DFT results

When one CO2 molecule in BPSG dielectric containing three boron and two phosphorus atoms per 14 silicon atoms (represented by Si<sub>28</sub>B<sub>6</sub>P<sub>4</sub>O<sub>75</sub>) (at the bottleneck in one glass model, encircled by 5 Si, 3 B, 1 P and 9 O atoms, centred 1.69 Å from the closest atom of the undistorted host, tightest contact 2.37 Å from guest C to host O) is calculated with r2SCAN+rVV10 (remark: the glass is a bond-switching model), the hop length is 4.3 angstrom, the maximum net host-atom displacement Δr<sub>max</sub> for the jump is 1.2 angstrom, the single-jump E<sub>a</sub> from the less stable side (coarser settings) is 0.16 eV and the single-hop migration barrier from the deeper site (coarser settings) is 1.72 eV.
We ran rev-vdW-DF2 on the reaction Sc(N(CH3)2)* → Sc(CH3NCH2)* + H* on Al/Sc-terminated Al3Sc(111) (remark: this method missed its lab check) and found that its intrinsic activation energy of the surface step, from the adsorbed reactant is 0.90 eV.
We ran HSE06 on r2SCAN geometries on an O atom (bonded to 1 In and 2 Zn; to 2 In and 2 Zn without the defect; 2.49 Å from the defect) at an O vacancy holding one H (charge -1; as H on metal; the missing O was bonded to 1 Ga and 2 Zn; nearest metals Ga at 1.9 Å, Zn at 2.0 Å, Zn at 2.5 Å, Zn at 3.5 Å and Zn at 3.6 Å) in amorphous In-Ga-Zn oxide (In:Ga:Zn = 1:1:4) (remark: such values missed their lab check; a learned potential made the glass; metals trap two of the electrons, and in HSE06 such forms are almost never as stable as charge +1; includes a lasting rearrangement of the glass) and found that its oxygen-17 quadrupolar coupling C_Q is 4.70 MHz.
When an ordered monolayer of the amine C6H7N (R-NH2 → RNH2*, R = phenyl) on clean copper (111) surface (grafting density 4.55 molecules/nm², 2 per simulation cell) is calculated with rev-vdW-DF2 (remark: not every molecule is bonded to the surface), the ⟨N<sub>bonds</sub>⟩ (molecule–surface) is 0.5 per molecule and the adsorbate–surface N–Cu bond length is 2.18 angstrom.
When ZrO<sub>2</sub>:Sc (Pca2₁, 6.25% cation-site substitution, 1.56% of O sites vacant for charge balance) ((001) film, biaxial strain ε = -3%, one Zr<sub>30</sub>Sc<sub>2</sub>O<sub>63</sub> quasirandom cell, lowest-lying unconstrained +P to −P path found, 32 f.u.) is calculated with HSE06 on r2SCAN+rVV10 geometries (remark: not checked against measurements; the path passes a structure below both polar states), the activation barrier for ferroelectric switching is 25.6 meV per formula unit.
When a Hf<sub>Ta</sub> center in B-tantalum pentoxide is calculated with DD-RSH-CAM (remark: this method missed its lab check on levels), the zero-phonon line for electron capture in charge state 0 is 3.94 eV, the Franck-Condon shift d<sub>FC</sub> for capture of an electron by a center of charge 0 is 1.73 eV, the avg. phonon energy (e⁻ capture at q = 0) is 50 meV, the lower-bound Huang-Rhys factor for capture of an electron by the defect with charge 0 is 35.0, the classical activation energy for non-radiative electron capture by a centre of charge 0 is 0.70 eV and the peak emission energy E<sub>em</sub> for electron capture at charge 0 (if radiative) is 2.20 eV.
We ran dielectric-dependent range-separated hybrid r2SCAN on S adatom on a freestanding h-BN monolayer (remark: the conduction band edge is a weakly bound state; such values missed their lab check) and found that its E<sub>c</sub> − ε(1+/0) is 6.69 eV and its E<sub>c</sub> − ε(0/1-) is 2.90 eV.
When La on Cd's site in zinc-blende CdS (space group F-43m) is calculated with DFT (r2SCAN), the Q<sub>Bader</sub>(La), q = +1 is 1.91 e.
When a H<sub>i</sub> center in argutite (germanium dioxide) (charge +1, Cs symmetry, local vibrational mode: the 3rd highest of 4, a bend or wag of H across its bond to O) is calculated with DFT (r2SCAN), the harmonic wavenumber is 954 cm-1 and the ¹⁸O-labelled mode wavenumber in the harmonic approximation (label replacing one ¹⁶O at 0.99 Å from the H of the defect) is 950 cm-1.
We ran r2SCAN-D4/SMD//B3LYP-D4 on the aqueous wet-etch step in which two HF together break the Sn-O bond of the SnO<sub>2</sub> model Sn(OH)<sub>3</sub>-OSn(OH)<sub>3</sub> (pathway with the new ligand coordinating to the metal first, 3 additional explicit waters, preformed etchant complex at 1 mol/L) (remark: this method missed its lab check; includes the metal's uptake of water; the metal may hold too few waters; forms with a further bridge, which can be much lower, were left out) and found that its Gibbs free energy of association of the separated reactants into the reactant complex at 25 °C is -90.4 kJ/mol, its free energy of TS1 (Sn–F formation with H transfer) relative to the isolated reactants at 25 °C is -81.0 kJ/mol, its ΔG(INT1) at 25 °C relative to separated reactants (scissile bond intact, incoming non-water ligand coordinated to the metal) is -146.0 kJ/mol, its ΔG‡ of TS2 (Sn–F bond making with H transfer, 25 °C) measured from the separated reactants is -99.9 kJ/mol, its ΔG(IM2) relative to isolated reactants (bond unbroken, new metal-bound group other than H₂O, T = 25 °C) is -171.1 kJ/mol and its Gibbs free energy of TS3 (Sn-O bond cleavage) relative to the separated reactants at 25 °C is -104.1 kJ/mol.
We ran r2SCAN+rVV10 on a 5-atom Pt cluster on monolayer WS2 (unreacted with the surface) (remark: this method missed its lab check) and found that its energy of the heaped or upright form less the flat-lying form is -1.39 eV.
When an As dangling bond with one As, one Ga and one In back-bond near the Al<sub>2</sub>O<sub>3</sub>/As-terminated In<sub>0.5</sub>Ga<sub>0.5</sub>As(001) interface (1.3 Å into the In0.5Ga0.5As from interface 1, the upper As-terminated (001) face of In0.5Ga0.5As against Al2O3, total charge 0, reaction: As-H → bare As + H in a nearby bond) is calculated with HSE06 + transition-state theory with a kT/h prefactor (remark: one path at one site in one model; the bonds that change differ from those named; a higher saddle may be missing; not checked against measurements), the log10 of the zero-point-energy-corrected forward reaction frequency in Hz (s⁻¹) at 125 °C is -2.2, the log10 of the zero-point-energy-corrected forward reaction frequency in Hz (s⁻¹) at 400 °C is 4.2, the log10(k<sub>rev</sub>/s⁻¹) with zero-point energy correction at 125 °C is 3.5 and the log10(k<sub>rev</sub>/s⁻¹) with zero-point energy correction at 400 °C is 7.6.
When a surface Al atom (bonded to 3 N, and to N of the adsorbate; level with the adsorbate-free surface's top heavy atom) beside intact adsorbed pyridine on clean AlN(10-10) surface (θ = 1.08 nm⁻²) is calculated with r2SCAN+rVV10, the minimum Al–N bond length is 1.80 angstrom, the longest Al–N bond length is 1.88 angstrom and the Al(surface)-N(adsorbate) bond distance is 2.02 angstrom.
We ran HSE06 (relaxed in HSE06) on V_O in a-Ga-Zn-O (Ga:Zn = 1:5) (average over sites) (remark: a learned potential made the glass; not checked against measurements; in r2SCAN it would probably ionise first at most sites; a larger cell would probably lower r2SCAN's barrier at most sites) and found that its lowest single-hop vacancy migration barrier, charge 0 is 1.69 eV.
We ran ωB97M-V//ωB97X-D3(BJ) on the reaction CO(OH)<sub>2</sub>(g) → C(OH)<sub>2</sub>(g) + O(g) (parent molecule: carbonic acid) (remark: not checked against measurements) and found that its ΔE<sub>diss</sub>(0 K) is 6.67 eV.
When the reaction Hf-N + H2O → Hf-OH + H-N of one molecule with one Hf-N bond in Hf<sub>2</sub>Si<sub>2</sub>O<sub>5</sub>N<sub>2</sub> in non-crystalline form (at one 2.08 Å bond picked for a low transition state and for a low product, with the attacked Hf bonded to 3 N and 2 O, and the leaving N to 1 Si and 2 Hf at angles of 97° and 117° to the bond) is calculated with PBE0-D3(BJ) on r2SCAN+rVV10 geometries (remark: a learned potential made the glass; the attacked bond doesn't fully break), the theoretical transition-state band gap at Γ is 4.68 eV and the theoretical E<sub>g</sub>(Γ) of the product cell is 4.57 eV.
We ran G₀W₀@r2SCAN + r2SCAN relaxation energies on a B<sub>N</sub> center in β-silicon nitride (space group P6<sub>3</sub>/m, #176) (Wyckoff position 2c, coordinated by 3 Si at an average distance of 1.73 Å) (remark: the host's gap may be too narrow; not converged with the cell's size; not checked against measurements) and found that its ε(1+/0) − E<sub>v</sub> is 0.99 eV, its ε(0/1-) − E<sub>v</sub> is 4.08 eV and its ε(1-/2-) − E<sub>v</sub> is 5.22 eV.
When Ta (tantalum) (space group Im-3m, #229) (under [100] uniaxial compressive stress) is calculated with DFT (r2SCAN), the ΔV/V<sub>0</sub> at a compressive strain of 6.2% is -0.8 %, the ΔV/V<sub>0</sub> at a compressive strain of 6.5% is -0.7 %, the ΔV/V<sub>0</sub> at a compressive strain of 7% is -0.6 %, the ΔV/V<sub>0</sub> at a compressive strain of 8% is -0.6 % and the ΔV/V<sub>0</sub> at a compressive strain of 10% is -0.6 %.
We ran r2SCAN-D4//ωB97X-D3(BJ) on the gas-phase electron-impact dissociative ionization e + MoO<sub>2</sub>FCl → MoO<sub>2</sub>Cl⁺ + F + 2e (remark: not checked against measurements) and found that its thermochemical threshold at 0 K is 14.96 eV.
We ran r2SCAN with HSE06 band edges on a P<sub>i</sub> center in cubic scandium oxide (under the most favourable growth conditions for the dopant, Δμ_P = 0 eV relative to the elemental phase) (remark: a lower state may be missing; not checked against measurements) and found that its formation energy at the VBM for charge state +2 is -0.98 eV, its formation energy at the VBM for charge state +1 is 1.76 eV, its formation energy at the VBM for charge state 0 is 6.12 eV, its formation energy at the VBM for charge state -1 is 9.37 eV and its formation energy at the VBM for charge state -2 is 14.42 eV.
We ran BEEF-vdW on rescaled rev-vdW-DF2 geometries on Sn substituting for one Si atom at a depth of 4.4 Å in Si-terminated tetragonal MoSi<sub>2</sub>(112) (remark: the same calculation in rev-vdW-DF2 missed its lab check on pure metals) and found that its impurity formation energy E<sub>form</sub> for Sn in place of Si, relative to the elemental solids α-Sn and Si is 1.99 eV.
When the reaction AlH2(N(CH3)3)* → AlH2* + N(CH3)3* on Al/Ir-terminated IrAl(110) is calculated with RPBE//rev-vdW-DF2 (remark: this method puts whole depositions too far uphill; a bond is so stretched that an adsorbate may be little more than its pieces), the energy of reaction with all species adsorbed separately is 0.31 eV.
We ran DFT (r2SCAN) on Al substituting for Sc at the coincidence interface of Al3Sc(111) with N-terminated TiN(111) (substituting on the most open Sc site, one antisite atom per 0.87 nm², matched at 1:4 surface cells, rotated by 0°, TiN strained by -3.4% and -3.4%) (remark: not checked against measurements; an idealized interface, with no sites tried inside the TiN) and found that its energy of the segregated solute minus that of the solute on a substitutional site in bulk Al<sub>3</sub>Sc is -0.45 eV.
We ran LAK on r2SCAN geometries on an O atom (neighbours Zn at 2.08 Å (which has 4 O), In at 2.14 Å (5 O), In at 2.15 Å (5 O), In at 2.28 Å (6 O); 2.69 Å from the defect) at an O vacancy (charge 0; the missing O was bonded to 2 In and 2 Zn; nearest metals In at 1.4 Å, Zn at 1.8 Å, Zn at 2.6 Å, In at 2.6 Å and Zn at 3.1 Å) in a-InGaZnO (In:Ga:Zn = 5:1:3) (remark: such values missed their lab check; a learned potential made the glass) and found that its oxygen-17 quadrupolar coupling C_Q is -2.64 MHz and its EFG tensor asymmetry is 0.81.